Simulation summary

Calculations on GdNi2O4 in Fd-3m with Meep, on r2SCAN yield a WGP extinction ratio at 365 nm of 7.0 dB and a TM transmittance of the wire-grid polarizer at 365 nm of 77 %.

Calculations on Mo2O11V2 in C2 with r2SCAN+U yield a rigidity modulus of 43 GPa and a Young's modulus of 109 GPa.

Calculations on CuLiMn5Te8 in P-42m with DFT (r2SCAN) yield a total magnetic moment per atom of 1.40 μB/atom.

With Meep, on r2SCAN with the gap of HSE06, we obtain for Ba11FH24KO3Ru4 in P4/m a WGP extinction ratio at 193 nm of 45.2 dB and a TM transmittance of the wire-grid polarizer at 193 nm of 27 %.